Task: estimate the the RPA on formation and cohesion (on r2SCAN's orbitals) result for Sc$_2$VN$_3$ (P-3m1, #164).
Answer: formation energy by the RPA -1.72 eV per atom

Q: What does r²SCAN give for MgMn2Se3 (P63/mcm)?
A: The shear modulus is 34 GPa and the Young's modulus is 88 GPa.

Q: What does r²SCAN give for Cr$_2$Si (I4/mcm, #140)?
A: The energy of formation is -0.10 eV/atom.

Task: estimate the a photovoltaic cell's simulation (drift-diffusion, with HSE06's gap and AMSET on r2SCAN's bands) result for RhPS (Pca2$_1$, #29) (light: 405, lifetime: 1, gap: HSE06, bands: semilocal).
Answer: cell efficiency under the laser at 405 nm 50.2 %, open-circuit voltage under the laser at 405 nm 1.73 V, short-circuit current per watt under the laser at 405 nm 327 mA/W and fill factor under the laser at 405 nm 89 %

Task: estimate the r²SCAN result for Mo$_{12}$Fe$_{12}$C$_5$ (F-43m, #216).
Answer: density 8.81 g/cm³, energy above competing phases 114 meV/atom, cohesive energy 5.53 eV/atom and states at Fermi level 0.81 per eV per atom

Task: estimate the r²SCAN result for ReN (P6$_3$/mmc, #194).
Answer: shear modulus 251 GPa and Young's modulus 629 GPa

Task: estimate the r²SCAN result for Mn$_3$Ni (P-4m2, #115) (remark: the magnetic order is undecided).
Answer: largest atomic moment 3.63 μB, magnetisation 0.00 T, size of the spin polarisation at Fermi level 0.00 % and lead of parallel spins over the best other order -220 meV per magnetic atom

Task: estimate the r²SCAN result for Sc$_2$B (P-3m1, #164).
Answer: energy of formation -0.43 eV/atom

Task: estimate the r²SCAN result for Hf2Zr2Mn6InGa (R-3m).
Answer: density 8.41 g/cm³, energy above competing phases 63 meV/atom, cohesive energy 4.29 eV/atom and states at Fermi level 0.75 per eV per atom

Task: estimate the r²SCAN result for BaRu2O5 (P63mc).
Answer: volume 12.9 Å³/atom

Q: What does r²SCAN give for Sc$_3$B (P-6m2, #187)?
A: The density is 3.18 g/cm³, the energy above competing phases is 15 meV/atom, the cohesive energy is 4.89 eV/atom and the states at Fermi level is 0.63 per eV per atom.

Task: estimate the r²SCAN result for ReMnGe$_2$ (P2$_1$, #4).
Answer: energy of formation 0.01 eV/atom

Task: estimate the SCAN result for K3BAs2 (P42/mnm).
Answer: theoretical least direct gap 1.78 eV

Q: What does r²SCAN give for BaAg$_3$P (P3, #143)?
A: The theoretical band gap is 0.00 eV.

Q: What does r²SCAN give for Ta2WNi9 (I4/mmm)?
A: The bulk modulus is 253 GPa.

Q: What does r²SCAN give for Hf$_3$In$_2$Ga (P-1, #2)?
A: The net moment is 0.00 μB/atom.